Calculated properties

Task: estimate the r2SCAN result for an In atom (bonded to 5 O; to 6 O without the defect; 2.44 Å from the defect) at an O vacancy (charge +2; the missing O was bonded to 1 In and 3 Zn; nearest metals Zn at 1.8 Å, Zn at 2.0 Å, Zn at 2.2 Å, In at 2.4 Å and Ga at 3.5 Å) in amorphous In-Ga-Zn-O (In:Ga:Zn = 1:1:4) (remark: not checked against measurements; a learned potential made the glass; without the cell's charged background, about 0.2 eV higher per unit of positive charge; with the core hole its sign may differ).
Answer: initial-state In 1s binding-energy shift (relative to its element's mean in the defect-free film) -0.41 eV and initial-state In 1s binding-energy shift (relative to the same atom without the defect) 0.25 eV

Q: What does HSE06-D3(BJ)//r²SCAN+rVV10 give for the etch step (*O)3Si(OSi(CH3)3) + HF(g) + HF(g) → (*O)3SiF + HF(g) + Si(CH3)3(OH)(g) (HF replacing OSi(CH3)3, with a second HF as the proton's relay) on amorphous SiO2 with 2.1 OSiMe3 and 2.1 OH per nm² (at the Si that starts bonded to O at 1.59, O at 1.61, O at 1.65 and O at 1.65 Å, whose 1.59 Å bond breaks, 1.45 nm² cell) (remark: one patch of a glass that a learned potential made; one site of one small amorphous model)?
A: The theoretical gap of the thin slab with its surface states (before the step) is 6.50 eV, the highest occupied level of the slab (before the step, relative to vacuum) is -7.68 eV, the lowest unoccupied level of the slab (before the step, relative to vacuum) is -1.18 eV and the theoretical gap of the thin slab with its surface states (at the transition state) is 6.65 eV.

Q: What does rev-vdW-DF2 give for Ru(tmm)(CO)3 adsorbed on Ru(10-15) precovered with 8.9 NH per nm² (1.69 nm² cell, tmm: trimethylenemethane)?
A: The net Bader charge on the adsorbate is -1.03 e, the work function change on adsorption is 0.86 eV and the highest harmonic wavenumber of the adsorbate is 3108 cm-1.

Q: What does RPBE//rev-vdW-DF2 give for cleavage of Si3H8* into SiH3SiH2SiH2* + H* on a tetragonal MoSi2(112) slab terminated by Si and pre-covered by 1.8 C6H6 per nm² (1.65 nm² cell) (remark: the clean surface's cell may differ in width)?
A: The energy of the transition state less that on the clean surface, both relative to the gas is 0.33 eV.

Task: estimate the rev-vdW-DF2 result for the band of the Si-O stretch of OH bonded to Si (the higher in wavenumber of 2 such; 3 modes per cell) on amorphous Si2N2O at surface coverages of 1.7 nm⁻² for NH2, 3.4 nm⁻² for OH and 3.4 nm⁻² for NH (1.2 nm² cell) (remark: such values missed their lab check in r2SCAN+rVV10; one small patch, and a learned potential made the glass).
Answer: harmonic wavenumber (intensity-weighted mean) 938 cm-1

Q: What does HSE06 give for the Sr_Hf defect in ordered Hf0.5Zr0.5O2 (Pc, monoclinic) (polar orthorhombic phase, Hf and Zr in alternate (001) planes, charge -1, spin 1/2, about C1 symmetry, nucleus: O with 2 Hf at 2.04 to 2.14 Å and 1 Zr at 2.16 Å, 4.56 Å from the atom with the most spin) (remark: this charge is never the stable one)?
A: The principal ¹⁷O hyperfine value (smallest in size) is 0.04 MHz, the principal ¹⁷O hyperfine value (middle in size) is 0.13 MHz, the principal ¹⁷O hyperfine value (largest in size) is -8.07 MHz and the core-polarization part of the isotropic ¹⁷O hyperfine coupling is 2.20 MHz.

Task: estimate the r2SCAN result for an O atom (bonded to 2 In and 2 Zn; 2.83 Å from the defect) at an O vacancy holding one H (charge +1; as H on metal; the missing O was bonded to 4 Zn; nearest metals Zn at 1.9 Å, Zn at 1.9 Å, Zn at 1.9 Å, Zn at 2.2 Å and Ga at 3.4 Å) in amorphous In-Ga-Zn-O (In:Ga:Zn = 5:1:6) (remark: such values missed their lab check; a learned potential made the glass; the sign means little, as η is near 1).
Answer: quadrupole coupling C_Q of ¹⁷O -4.21 MHz and field-gradient asymmetry η 1

Task: estimate the LC-ωPBE-D3(BJ)/SMD//B3LYP-D4 result for the aqueous cleavage of the Si-Br bond of Si(SiH3)3-Br (a cluster model of silicon after a halogen's etch) by water (6 further explicit waters, in pure water, associative path) (remark: this method missed its lab check; rough, as its top isn't a saddle).
Answer: Gibbs energy barrier at 25 °C (largest rise from the reactants or any minimum reached first) 26.7 kJ/mol and log10 of the Eyring rate per bond in s⁻¹ (25 °C, in pure water) 8.1

Q: What does HSE06 give for Al_In–Al_In in bixbyite indium(III) oxide (Ia-3, cubic) (charge +1, spin 1/2, on the In site with 6 O at a mean 2.18 Å and the In site with 6 O at a mean 2.19 Å, about C1 symmetry, nucleus: Al with 5 O at 1.84 to 1.95 Å, part of the defect, 2.85 Å from the atom with the most spin)?
A: The quadrupole coupling eQVzz/h of ²⁷Al is 6.38 MHz, the field-gradient asymmetry η is 0.14, the net spin on the atom (in its Voronoi cell) is -0.001 electrons and the net p spin on the atom (in its PAW sphere) is -0.001 electrons.

Task: estimate the RPBE on r²SCAN geometries result for the Al_Si defect in orthorhombic RhSi (rhodium silicide) (Pnma, orthorhombic) (remark: not checked against measurements).
Answer: solution energy (against bulk Al and bulk Si) 0.15 eV

Q: What does r²SCAN on r²SCAN+rVV10 geometries give for a C atom (in C3H9Si; bonded to 3 H and Si; one of 3 alike) of reacted SiMe3Cl (split into C3H9Si (on O) and Cl (on Pt)) on (111) surface of platinum with 25% of its fcc hollows occupied by oxygen in a 2×2 superstructure (coverage 0.94 per nm²) (remark: other products may be lower)?
A: The Bader charge of C (ground state) is -0.82 e, the Bader charge of C (with the core hole, counting its charge) is -1.42 e, the adsorbate's gain of Bader electrons with the core hole (which overstates the charge transfer) is 0.30 and the range of the initial-state C 1s shifts over the like atoms (highest less lowest) is 0.09 eV.

Q: What does r2SCAN give for an In atom (neighbours O at 2.08, 2.14, 2.23, 2.26 and 2.27 Å; nearest metal In at 3.06 Å; 2.57 Å from the defect) at an O vacancy with one H 2.3 Å away (charge 0; as H on metal; the missing O was bonded to 4 In; the metals nearest to the vacant site are In at 1.9 Å, In at 2.3 Å, In at 2.6 Å, In at 2.8 Å and In at 3.5 Å) in amorphous In-Ga-Zn-O (In:Ga:Zn = 2:1:1) (remark: not checked against measurements; a learned potential made the glass; this method's Ga and In couplings were 30 to 70% too small in two measured radicals; the isotropic part lacks core polarization; this form is never the stable one in HSE06)?
A: The isotropic ¹¹⁵In hyperfine coupling is 241 MHz, the principal ¹¹⁵In hyperfine value (smallest in size) is 232 MHz, the principal ¹¹⁵In hyperfine value (middle in size) is 233 MHz and the principal ¹¹⁵In hyperfine value (largest in size) is 260 MHz.